formula; system; functional; shortest Ni-Rh distance from the solute [Å]; Bader charge of the Ni solute [e]; Hirshfeld magnetic moment of the Ni solute [μB]; Voronoi volume of the Ni solute [Å³]
Ni in the symmetric tilt Σ3(112)/[11̄0] GB of fcc Rh; most stable site, one solute atom per 0.71 nm²; DFT-r2SCAN; 2.55; 0.21; 0.67; 13.3